Calculated properties

Compound	Space group	System	experiment	Theory	Work function [eV]
ReSTe	F-43m	(001) surface, 5.0 Å film	-	PBEsol	4.80
vanadium mononitride(11-20) slab	P63mc	5.9 Å film	VN (Fm-3m): work function 2.75 eV (thermionic emission)	BLYP	3.87
NbGa3	I4/mmm	(100) surface, 9.4 Å film	-	optB86b-vdW	4.61
Ti3MoCo2 intermetallic	Fmm2	(110) face, 8.6 Å film	-	PBE	4.12
CrS2	I-42d	(110) surface, 7.2 Å film	-	PBE	5.67
Mg3Bi intermetallic	Pm-3m	(111) face, 10.5 Å film	-	PBEsol	3.69
NbW4	R-3m	(0001) surface, 4.6 Å film	-	PBE	3.92
NiSb2	Pnnm	(010) surface, 6.3 Å film	-	LDA	4.49
FeNbSe4	Cm	sheet, 1 layer	-	r²SCAN+rVV10	5.00
BeHg2Zn intermetallic	P21	(001) face, 18.8 Å film	-	PW91	4.49
tellurium(001) slab	Pm-3m	16.0 Å film	Te (P3121): work function 4.7 eV (contact potential)	PBE	4.62
hcp Ru	P63/mmc	(0001) surface, 4.3 Å film	work function 5.52 eV (single crystal, (0001) face, photoemission)	PBE	5.01
Hf3Ge2 (hafnium germanide)	P4/mbm	(100) face, 7.1 Å film	-	PBEsol	3.96
NbMo intermetallic	Cmmm	(010) face, 18.2 Å film	-	PBE	4.14
NbRu2Al intermetallic	Fm-3m	(110) face, 8.6 Å film	-	PBEsol	4.57
LaRu2P2 (lanthanum ruthenium phosphide)	I4/mmm	(101) face, 7.5 Å film	-	PBE	4.76
AgAs2	Pnnm	(001) surface, 6.8 Å film	-	PBE	4.07
AuSe	C2/m	(010) surface, 5.6 Å film	-	LDA	5.12
NiAu intermetallic	P4/mmm	(110) face, 4.2 Å film	-	PBE	5.23
MoC	F-43m	(110) surface, 11.5 Å film	MoC (phase not stated): work function 3.8 eV	PBEsol	4.93
PbSn4Se5 (lead tin selenide)	I4/mmm	(100) face, 6.3 Å film	-	LDA	4.42
Sc3Al intermetallic	P63/mmc	(0001) face, 9.9 Å film	-	PBEsol	3.79
1T-PtSe2	P-3m1	sheet, 3 layers	-	r²SCAN+rVV10	4.85
AuGa intermetallic	Pnma	(001) face, 6.3 Å film	-	PBEsol	4.12